uncoated RuAl(110) substrate, ordered monolayer of the phosphonic acid C10H6F17O3P (R-PO(OH)2 → RPO3H* + ½ H2, R = 1H,1H,2H,2H-perfluorodecyl), 2.28 molecules per square nanometre, with 2 in the computational cell / rev-vdW-DF2 (remark: not checked against measurements; r2SCAN+rVV10's magnetism here may be an artefact) / reaction energy per molecule (from the uncoated surface and the gas, negative if favourable) -2.37 eV / reaction energy per area (from the uncoated surface and the gas, negative if favourable) -5.4 eV/nm² / work function of the uncoated surface 4.94 eV
wurtzite zinc(II) oxide, substitutional K impurity at the Zn site, charge 0, spin 1/2, about Cs symmetry, nucleus: Zn with 4 O at 1.93 to 2.04 Å, 2.04 Å from the atom with the most spin, mean of 2 alike / DD-PBE0 on HSE06 geometries (remark: the isotropic part lacks core polarization) / isotropic ⁶⁷Zn hyperfine coupling a -16.0 MHz / axial ⁶⁷Zn hyperfine coupling b (A∥ = a + 2b) -1.12 MHz
elementary step CH3N(CH3)NH* + * → CH3N(CH2)NH* + H* on Pt(111) / harmonic transition-state theory on RPBE//rev-vdW-DF2 (remark: the barrier may be too low, as DFT didn't follow the whole path) / log10 of the forward rate constant in s⁻¹ (200 °C) 9.6 / log10 of the forward rate constant in s⁻¹ (300 °C) 10.6 / log10 of the forward rate constant in s⁻¹ (400 °C) 11.2 / log10 of the backward rate constant in s⁻¹ (300 °C, per site at unit coverages) 11.0
the intermediate in the aqueous cleavage of the Si-O bond of SiF3-OPO(OH)2 (a cluster model of phosphosilicate glass) by H3PO4, 3 further explicit waters, etchant at 1 mol/L, associative path; at this point: adduct / ωB97M-V/SMD//B3LYP-D4 / Si-O Wiberg bond order (bond to the leaving group) 0.52 / intrinsic atomic orbital charge on the central Si 2.04 e / intrinsic atomic orbital charge on the leaving O -0.98 e
vacant N site near the boundary between Al2O3 and Al0.25Ga0.75N(0001), interface 2: N-polar Al0.25Ga0.75N(000-1) against Al2O3, site 6.1 Å into Al0.25Ga0.75N with 4 Ga neighbours / r2SCAN (remark: one site in one model; not converged with the cell's size; the same calculation in HSE06 missed its lab check) / transition level above valence band of Al0.25Ga0.75N (+3/+1) 0.41 eV
the reaction MoO2Cl2* → MoOCl2* + O* on Mo(321) precovered with 16.2 B per nm², 1.11 nm² cell / rev-vdW-DF2 (remark: this method missed its lab check on clean surfaces' barriers; it may split as it lands; the search may have missed a lower arrangement of the layer) / activation barrier from the adsorbed reactant 1.11 eV
gas-phase reaction Ga(C2H5)3 + PH3 → Ga(C2H5)2(PH2) + C2H6 / PBE0-D3(BJ)//ωB97X-D3(BJ) / reaction enthalpy at 298 K -75.4 kJ/mol
the reaction Ir(MeCp)(chd)* → Ir(chd)* + (MeCp)* on Ir(211) precovered with 7.7 O per nm², 1.82 nm² cell, chd: 1,3-cyclohexadiene / harmonic transition-state theory on r²SCAN+rVV10//rev-vdW-DF2 (remark: the same calculation in rev-vdW-DF2 missed its lab check on clean surfaces' barriers; an adsorbate's ring lies on the surface, and has nearly left its metal; an adsorbed state may be short-lived; may be too fast, as any rise to the separated fragments isn't counted) / log10 of the forward rate constant in s⁻¹ (200 °C) 12.4 / log10 of the forward rate constant in s⁻¹ (300 °C) 12.4 / log10 of the forward rate constant in s⁻¹ (400 °C) 12.4
non-crystalline In–Ga–Zn oxide with [In]:[Ga]:[Zn] = 1:2:1, In atom (bonded to 6 O; 3.60 Å from the defect) at interstitial H (charge -1; as H on metal; nearest metals In at 1.7 Å, Ga at 2.5 Å, Ga at 3.1 Å, Ga at 3.1 Å and In at 3.2 Å) / r2SCAN (remark: not checked against measurements; a learned potential made the glass; usually not the lowest form at this charge; without the cell's charged background, about 0.2 eV higher per unit of positive charge; with the core hole its sign may differ) / initial-state In 1s binding-energy shift (relative to its element's mean in the defect-free film) 0.09 eV / initial-state In 1s binding-energy shift (relative to the same atom without the defect) -0.08 eV
metathesis reaction HfH3(CH3O) + BH3 → HfH4 + BH2OCH3 in the gas phase / ωB97M-V//ωB97X-D3(BJ) (remark: not checked against measurements) / reaction enthalpy at 298 K 66.8 kJ/mol / Gibbs energy of reaction at 100 °C and 1 bar 69.6 kJ/mol / Gibbs energy of reaction at 200 °C and 1 bar 70.0 kJ/mol / Gibbs energy of reaction at 300 °C and 1 bar 70.4 kJ/mol / Gibbs energy of reaction at 400 °C and 1 bar 70.7 kJ/mol
transition state of the gas-phase protolysis Cu(dmap)2 + N2H4 → Cu(NH2NH)(dmap) + Hdmap, doublet path; Hdmap: 1-dimethylamino-2-propanol, dmap: 1-dimethylamino-2-propoxide / ωB97X-D3(BJ) / H-O distance (forming bond) 1.29 Å / H-O Mayer bond order (forming bond) 0.45
AlN(0001), with OH on three in four of the top Al atoms and H2O on the rest, band of the torsion of OH2 bonded to Al (mixed with the Al-O stretch of OH bonded to Al; one mode per cell), 1.0 nm² cell / r²SCAN+rVV10 (remark: not checked against measurements; the slab has an unscreened polarization field; noisy force constants) / infrared intensity (per cell, field normal to the surface) 4.5 km/mol
Cl-covered Ge(110), reaction SiH4(g) + Cl* → SiH3* + HCl(g) (exchange with a surface group; the two bonds swap partners) at a surface Ge atom, 1.36 nm² cell / r²SCAN+rVV10 (remark: not checked against measurements; includes the strain of a crowded layer) / activation barrier (from the adsorbed state) 2.58 eV / transition-state energy (relative to the separated reactants) 2.38 eV / overall barrier (largest rise from any state to a later one, desorption included) 2.58 eV
Mn substituting for Co at the Σ9 (221)[1-10] symmetric tilt grain boundary of fluorite CoSi2, with 2.36 solute atoms per square nanometre / LDA (remark: a lower, rearranged form isn't counted; the functionals differ on the solute's moment) / magnetic moment of the Mn solute 0.71 μB
α-cristobalite SiO2(101) with 2.4 OSiMe3 and 2.4 OH per nm², C atom (in CH2O; bonded to 2 H and O, and to C of the surface) of reacted HCHO (turned into C2H5O (with CH3 from the slab, on Si)), coverage 0.61 per nm² / r²SCAN ΔSCF on r²SCAN+rVV10 geometries (remark: its lab check passed, but had no case like this; one of several forms of this termination; other products may be lower) / core-level C 1s binding energy (from the vacuum level of the adsorbate-free surface, calibrated to one measured line) 291.46 eV
near-interfacial V_O defect with one S atom added, a-HfO2 on a-InGa3Zn2O8, distance from interface 1 into the amorphous InGa3Zn2O8: 0.7 Å / TASK (remark: one site in one model; shallow levels aren't counted; includes a wider rearrangement of the stack; a more oxidized form may be more stable) / stable charge with the Fermi level at the VBM of amorphous InGa3Zn2O8 6 e
non-crystalline Ga-Zn oxide of metal composition Ga:Zn = 2:1, O atom (bonded to 1 Ga and 3 Zn; 3.19 Å from the defect) at an O vacancy with one H 3.0 Å away (charge -1; as H on metal; the missing O was bonded to 2 Ga and 2 Zn; the metals nearest to the vacant site are Ga at 1.1 Å, Ga at 1.7 Å, Zn at 2.5 Å, Ga at 3.2 Å and Zn at 3.4 Å) / LAK on r²SCAN geometries (remark: such values missed their lab check; a learned potential made the glass; metals trap two of the electrons; includes a lasting rearrangement of the glass) / quadrupole coupling C_Q of ¹⁷O 3.61 MHz
θ-CuAl2 [I4/mcm], Y on Cu's site / PBEsol (remark: not checked against measurements) / relaxation volume 26.4 Å³ / slope of the formation energy with tensile biaxial strain in the (001) plane -112 meV/% / slope of the formation energy with tensile strain under uniaxial stress along [100] (minimum over orientations) -53 meV/% / slope of the formation energy with tensile strain under uniaxial stress along [100] (maximum over orientations) -20 meV/%
magnesium zinc selenide (MgZn3Se4) [P-43m, No. 215], Cr on the Zn site (Cr_{Zn}), ordered phase of the alloy / r²SCAN with HSE06 band edges (remark: less sure for a partly filled d or f shell; the host's gap may be too narrow; this method missed its lab check) / transition level above valence band (+1/0) 0.92 eV / transition level below conduction band (+1/0) 1.72 eV / transition level above valence band (0/-1) 2.21 eV / transition level below conduction band (0/-1) 0.43 eV
gallium phosphide (GaP), Sn on the P site (Sn_{P}), charge +1, spin 1, about C3v symmetry, nucleus: P with 4 Ga at 2.35 to 2.36 Å, 7.72 Å from the atom with the most spin, mean of 6 alike / HSE06 (remark: the ground state is unsure; the isotropic part lacks core polarization) / principal ³¹P hyperfine value (smallest in size) 1.87 MHz / principal ³¹P hyperfine value (middle in size) 2.14 MHz / principal ³¹P hyperfine value (largest in size) 15.6 MHz
adsorbate-free W (110) facet, Cl atom (bonded to 3 W of the surface; one of 3 alike) of the adsorbed product of the step TiCl2* → TiCl* + Cl* (earlier: TiCl4 dissociates at its bond to Cl, then the fragment gives Cl to the face), at a coverage of 0.88/nm² / RPBE ΔSCF on r²SCAN+rVV10 geometries (remark: not checked against measurements; the product may have lower forms) / core-level Cl 2p3/2 binding-energy shift (relative to Cl bonded to Ti in gaseous TiCl4, after adding the adsorbate-free surface's work function) -1.61 eV
Si [Fd-3m], ordered alloy with Te on 1 of 16 Si sites, neutral Si15Te cell of symmetry R3m, in shear on (111) along [11-2], other stresses relaxed / RPBE (remark: the structure may change to another form before the highest stress; the cell distorts with no load, and only one orientation of that was followed; a metastable form, as the cell has a lower one with no load) / true shear stress (at 32.4% shear strain) 5.85 GPa / true shear stress (at 35.9% shear strain) 6.07 GPa / true shear stress (at 39.4% shear strain) 6.10 GPa / true shear stress (at 42.9% shear strain) 5.88 GPa
oxygen-deficient monoclinic HfO2 (P21/c) with Y at a cation fraction of 12.5%, compensating vacancies at 3.12% of the oxygen positions and plane-by-plane dopant filling of contiguous cation planes normal to the polar cell's b axis, fully relaxed Hf28Y4O62 supercell / r2SCAN (remark: not checked against measurements) / energy relative to the polar Pca21 phase -26.9 meV per formula unit
adsorbate-free Ta (110) facet, reacted hexafluorobutadiene (split into 4 × F (on Ta) and C4F2 (on Ta)), at a coverage of 0.81/nm² / r²SCAN on r²SCAN+rVV10 geometries (remark: other products may be lower) / work function with the adsorbate 5.00 eV
As at the Ga site near the GaAs(110) interface with HfO2 on top, in GaAs, 4.9 Å off interface 2, lower face (110) of GaAs against HfO2, bonded to 4 As / r2SCAN (remark: one site in one model; shallow levels aren't counted) / stable charge with the Fermi level at the VBM of GaAs 1 e / stable charge with the Fermi level at the CBM of GaAs 0.00 e
Ru solute atom at a CSL interface of Ir(111) and Ti(0001), solute coverage 1 atom per 1.02 nm², 16:13 coincidence cell, 13.9° rotation, Ti strained 2.7% and 2.7% / r2SCAN (remark: this method missed its lab check; an idealized interface, with no sites tried inside the Ti; the interface's composition is only metastable; a lower structure may exist; the conductor would break within itself first) / Rice-Wang change in the work of separation per solute atom (negative if embrittling) (solute on the Ti fracture surface) 0.06 eV / change in the work of separation per area (solute on the Ti fracture surface) 0.01 J/m²
Nb5 cluster adsorbed on clean MgO(100), most favorable adsorption geometry found, cluster unreacted with the surface / r²SCAN+rVV10 (remark: this method missed its lab check) / binding energy per atom against isolated adatoms (positive if bound) 2.52 eV / energy to detach one atom as an isolated adatom 2.83 eV / energy per atom relative to the bulk metal 2.58 eV / binding energy per atom against free atoms (positive if bound) 4.18 eV / energy to split into adsorbed clusters of 3 and 2 atoms 4.02 eV
4H-SiC (space group P6₃mc) in which Be replaces 2.78% of the Si atoms (1.3×10²¹ cm⁻³), charge-neutral periodic doping, hexagonal site bonded to 4 carbon atoms, cell fixed to the undoped r2SCAN lattice, dopant site symmetry 3m, no spin-orbit interaction / TASK on r²SCAN geometries (remark: not checked against measurements; another form is close in energy, and other methods may prefer it; one dopant per cell can't show mixed charge states) / number of free holes per dopant 2
Si46N32C26H28 model of a-SiCN:H at 21 at% H, reaction Si-H + HBr → Si-Br + H2 of one molecule with one Si-H bond, at one 1.5 Å bond picked as typical, with the attacked Si bonded to H at 1.50, C at 1.78, C at 1.82 and C at 1.97 Å, and the leaving H to 1 Si, in the product / r²SCAN+rVV10 (remark: the glass is a bond-switching model) / Bader charge of the attacked Si 2.74 e / Bader charge of the molecule's Br -0.69 e
Ru-Ti compound RuTi [Pm-3m, No. 221], vacancy-assisted Sn migration, Ti-site substitutional–vacancy pair, vacancy also on the Ti site / r2SCAN / Bader charge of Sn (at the transition state) 0.35 e / magnetic moment of Sn (at the transition state) 0 μB / relaxation volume (at the transition state) 3.2 Å³ / shortest Sn-Ru distance (at the transition state) 2.69 Å / shortest Sn-Ti distance (at the transition state) 3.04 Å
clean α-Al2O3(0001) slab, surface Al atom (bonded to H and 3 O; 0.5 Å above the adsorbate-free surface's top heavy atom) beside the adsorbed product of the step SiH3* → SiH2* + H* (earlier: SiH3(NiPr2) dissociates at its bond to NiPr2), at a coverage of 0.73/nm² / PBEsol ΔSCF on r²SCAN+rVV10 geometries (remark: its lab check passed, but had no case like this; its calibration, in a metal, may not carry over; the product may have lower forms) / core-level Al 2p3/2 binding energy (from the vacuum level of the adsorbate-free surface, calibrated to one measured line) 77.36 eV
SiH4* → SiH3* + H* on δ-Ni2Si(100) (b < a < c), Ni-terminated, 5.7 Cl nm⁻² precoverage, slab area 1.05 × 10⁻¹⁴ cm² per cell / rev-vdW-DF2 / Si-H distance in the transition state (breaking bond) 2.64 Å / magnitude of the transition state's imaginary frequency (rigid slab) 315 cm-1 / net Bader charge on the adsorbate in the transition state 0.03 e / zero-point correction to the forward barrier -0.06 eV